Within DFT-PBE, a neutral indium vacancy defect (10-fold site) in KCo$_{2}$In$_{9}$ in P6/mmm (24-atom supercell, referenced to the pure elements) is found to have a formation enthalpy of 1.14 eV.
A neutral selenium vacancy defect in ordered CdS$_{0.5}$Se$_{0.5}$ in P$\bar{4}$m2 (32-atom supercell, referenced to the pure elements) was studied in DFT (LDA) (remark: doubtful: it includes the strain energy of another functional's geometry), where its formation enthalpy equals 3.84 eV.
A neutral antimony vacancy defect (site 1 of 6) in InGa$_{4}$AlSb$_{6}$ in P3m1 (36-atom supercell, referenced to the pure elements) was studied in SevenNet-l3i5 (machine-learned potential), where its formation enthalpy equals 1.93 eV.
Within DFT-PBEsol, a neutral aluminum interstitial in GaAlS$_{3}$ in C2/m (30-atom supercell, referenced to the pure elements) (remark: doubtful: it includes the strain energy of another functional's geometry) is found to have a formation enthalpy of 1.00 eV.